Simulation summary

Calculations on the carbon–sulfur complex (C_i–S_C) in C [#227] (charge +2, C1 symmetry, local vibrational mode: the 2nd highest of 3 found about its light atoms, mostly of atoms other than the defect's C) with DFT (r2SCAN) yield a squared amplitude of the mode's normalized mass-weighted eigenvector on one C atom 1.30 Å from the defect's C of 0.44, a normalised kinetic energy distribution (KED) weight of the C atom contributing more to the mode out of 2 nearby of 0.36, a normalised kinetic energy distribution (KED) weight of the C atom contributing less to the mode out of 2 nearby of 0.09 and a squared amplitude of the mode's normalized mass-weighted eigenvector on one C atom 1.45 Å from the defect's C of 0.04. With r2SCAN on HSE06 geometries, we obtain for the scandium–manganese complex (Sc_Ga–Mn_Ga) in gallium nitride (GaN) (charge +1, spin 3/2, about Cs symmetry, nucleus: Mn with 4 N at 1.85 to 1.96 Å, part of the defect and with the most spin) (remark: not checked against measurements) a ⁵⁵Mn quadrupole coupling constant CQ of -74.2 MHz. Calculations on an O atom (bonded to 1 Ga and 2 Zn; 3.01 Å from the defect) at an O vacancy holding one H (charge +1; as H on metal; the missing O was bonded to 1 Ga and 3 Zn; nearest metals Zn at 1.7 Å, Zn at 2.1 Å, Zn at 2.2 Å, Ga at 3.0 Å and Zn at 3.4 Å) in amorphous Ga-Zn oxide (Ga:Zn = 1:5) with HSE06 on r2SCAN geometries (remark: such values missed their lab check; a learned potential made the glass) yield an oxygen-17 quadrupolar coupling C_Q of -4.79 MHz. With r2SCAN with HSE06 band edges, we obtain for a manganese substitutional on boron (Mn_B) in zinc-blende BP (in the growth that favours it most, with chemical potentials relative to the elements of -0.71 eV for Mn and -0.46 eV for B) (remark: not checked against measurements) a formation energy at the VBM for charge state +1 of 2.95 eV, a formation energy at the VBM for charge state 0 of 3.28 eV, a formation energy at the VBM for charge state -1 of 5.16 eV and a formation energy with the Fermi level at midgap of 3.28 eV. With DFT (LDA), we obtain for La,Y-codoped t-Hf0.5Zr0.5O2 (P42/nmc) with 6.25% La and 6.25% Y on the cation sublattice and 3.12% of O sites vacant for charge compensation (stress-free, one quasi-random Hf14Zr14La2Y2O62 cell) (remark: the same calculation in r2SCAN+rVV10 missed its lab check) a direction-averaged clamped-strain static permittivity of 34.2, an ε_min^S (static, smallest principal value) of 26.5, an intermediate principal static dielectric constant at constant strain of 35.9 and a maximum principal static dielectric constant, strain-clamped of 40.3. Calculations on migration of the palladium interstitial in theta-Al2O3 (path: the lowest for long-range travel along one line, charge 0) with DFT-PBEsol (remark: not checked against measurements) yield a ΔP_min, lowest principal value of the transition-state elastic dipole tensor less the orientational average of the ground-state one (P > 0 for expansion) of -2.8 eV, a middle eigenvalue of ΔP = P_saddle − ⟨P_ground state⟩, with ⟨ ⟩ the average over orientations (positive for lattice expansion) of -1.9 eV and a largest principal value of the saddle-point elastic dipole tensor relative to the orientationally averaged ground-state dipole tensor (positive for lattice expansion) of -0.5 eV. Calculations on the reaction Zn-O + CH3OH → Zn-OCH3 + H-O of one molecule with one Zn-O bond in glassy InGaZnO4 (at one 1.99 Å bond picked as typical, with the attacked Zn bonded to 5 O, and the leaving O to 3 Zn and 1 Ga at angles of 101°, 105° and 132° to the bond) with PBE0-D3(BJ) on r2SCAN+rVV10 geometries (remark: a learned potential made the glass; a higher saddle may lie on the way) yield a calculated E_LUMO − E_HOMO at Γ for the TS cell of 3.40 eV. With DFT-PBEsol, we obtain for cadmium-doped wurtzite ZnS (25% of cation sites) (stress-free, one quasi-random Zn36Cd12S48 cell, uniform polarization reversal through the layered hexagonal structure) (remark: not checked against measurements) an energy barrier for polarization reversal of 300.3 meV per formula unit, an end-point energy difference of the switching path (final minus initial) at fixed dopant arrangement of 0.2 meV per formula unit and a spontaneous polarization Ps (half the switched charge along c) of 61.4 μC/cm2.